- tetragonal Nb$_{2}$Cr$_{2}$CN (#99), Fe-on-Cr substitution (next to 1 C), 1 in 8: DFT (PBEsol) density of states N(E) averaged over approximately E$_{F}$ ± 0.4 eV 0.506 states/eV per atom, spin polarization near E$_{F}$ 5.07 %, net spin magnetisation per cell 1.427 μ_B, max. atomic spin moment m$_{s}$ 1.172 μ_B
- WMoN2 (P3m1), neutral N vacancy (next to 3 Mo and 1 W), 36-atom cell: rev-vdW-DF2 density of states N(E) averaged over approximately E$_{F}$ ± 0.4 eV 0.663 states/eV per atom
- trigonal PtSTe (#156), As-on-Te substitution, 1 in 9: DFT-LDA density of states N(E) averaged over approximately E$_{F}$ ± 0.4 eV 0.253 states/eV per atom
- trigonal MoSi$_{3}$C$_{4}$ (#156), neutral Si-on-Mo antisite defect, 32-atom cell: DFT (PBE) density of states N(E) averaged over approximately E$_{F}$ ± 0.4 eV 0.227 states/eV per atom
- trigonal Ti$_{3}$Ta$_{3}$Al$_{2}$C$_{4}$ (#156): DFT (PBEsol) density of states N(E) averaged over approximately E$_{F}$ ± 0.4 eV 0.361 states/eV per atom
- orthorhombic Ba$_{2}$TiNbO$_{6}$ (#65): r2SCAN meta-GGA density of states N(E) averaged over approximately E$_{F}$ ± 0.4 eV 0.225 states/eV per atom
- hexagonal MoNbSe$_{4}$ (#187): GFN1-xTB (tight binding) (remark: doubtful: it relaxed to a cell whose proportions differ from the given one's by over 8%) density of states N(E) averaged over approximately E$_{F}$ ± 0.4 eV 0.551 states/eV per atom
- Ta2TiC3 (I4/mmm): DFT (PBEsol) density of states N(E) averaged over approximately E$_{F}$ ± 0.4 eV 0.308 states/eV per atom
- orthorhombic FeNiB$_{2}$ (#31), C-on-B substitution (next to 2 B, 3 Fe and 4 Ni), 1 in 16: DFT (PBE) density of states N(E) averaged over approximately E$_{F}$ ± 0.4 eV 0.533 states/eV per atom, spin polarization near E$_{F}$ -20.74 %, net spin magnetisation per cell 2.368 μ_B, max. atomic spin moment m$_{s}$ 0.616 μ_B
- trigonal CoPdNi (#156): r2SCAN meta-GGA density of states N(E) averaged over approximately E$_{F}$ ± 0.4 eV 1.005 states/eV per atom, spin polarization near E$_{F}$ -71.49 %, max. atomic spin moment m$_{s}$ 2.145 μ_B
- NbWS$_{4}$, free-standing 2D crystal: WC density of states N(E) averaged over approximately E$_{F}$ ± 0.4 eV 0.435 states/eV per atom
- hexagonal LaCu$_{2}$Ni$_{3}$ (#191): DFT (PBEsol) density of states N(E) averaged over approximately E$_{F}$ ± 0.4 eV 0.648 states/eV per atom, enthalpy of mixing ΔH$_{mix}$ from the P6/mmm end members LaNi$_{5}$ and LaCu$_{5}$ -30.26 meV per atom
- filled skutterudite LaOs4P12 (Im-3), Sb substituting for P, 1 in 24: DFT (PBE) (remark: doubtful) density of states N(E) averaged over approximately E$_{F}$ ± 0.4 eV 0.226 states/eV per atom
- tetragonal ordered FeS$_{0.5}$Se$_{0.5}$ (#129), Sb-on-Se substitution, under +1.5% of biaxial strain in the (001) plane, 12.5% Sb: rev-vdW-DF2 (remark: doubtful) density of states N(E) averaged over approximately E$_{F}$ ± 0.4 eV 0.748 states/eV per atom
- rhombohedral In$_{5}$Bi (#166), neutral In vacancy defect (8-fold site), 24-atom cell: vdW-DF-cx density of states N(E) averaged over approximately E$_{F}$ ± 0.4 eV 0.455 states/eV per atom
- rhombohedral PdAu (#166), Ag-on-Au substitution, under -0.5% of biaxial strain in the (0001) plane ({111} on the underlying cubic axes), 1 in 16: PW91 (remark: doubtful) density of states N(E) averaged over approximately E$_{F}$ ± 0.4 eV 0.604 states/eV per atom
- tetragonal PbSi$_{3}$Ge$_{4}$ (#115): GFN1-xTB (tight binding) density of states N(E) averaged over approximately E$_{F}$ ± 0.4 eV 0.113 states/eV per atom
- CuTe2 (Pa-3), neutral Cu-on-Te antisite, 24-atom cell: optB88-vdW density of states N(E) averaged over approximately E$_{F}$ ± 0.4 eV 0.544 states/eV per atom
- cubic Rb$_{2}$WCl$_{6}$ (#225), neutral W vacancy defect, 36-atom cell: DFT-LDA (remark: doubtful) density of states N(E) averaged over approximately E$_{F}$ ± 0.4 eV 0.500 states/eV per atom
- monoclinic ordered Hf$_{0.25}$Ti$_{0.75}$Si$_{2}$ (#5), Al-on-Si substitution (next to 2 Hf, 6 Si and 4 Ti), 1 in 24: DFT (PBEsol) density of states N(E) averaged over approximately E$_{F}$ ± 0.4 eV 0.270 states/eV per atom
- trigonal NbWSSe$_{3}$ (#156): optB88-vdW (remark: doubtful) density of states N(E) averaged over approximately E$_{F}$ ± 0.4 eV 0.407 states/eV per atom
- trigonal Ga$_{3}$AsSb$_{2}$ (#156): r2SCAN meta-GGA (remark: doubtful) density of states N(E) averaged over approximately E$_{F}$ ± 0.4 eV 0.038 states/eV per atom
- orthorhombic TaWSi$_{4}$ (#65), neutral W vacancy defect, 36-atom cell: DFT (PBEsol) density of states N(E) averaged over approximately E$_{F}$ ± 0.4 eV 0.337 states/eV per atom
- L12 Pd$_{3}$Au: r2SCAN meta-GGA (remark: doubtful) density of states N(E) averaged over approximately E$_{F}$ ± 0.4 eV 1.084 states/eV per atom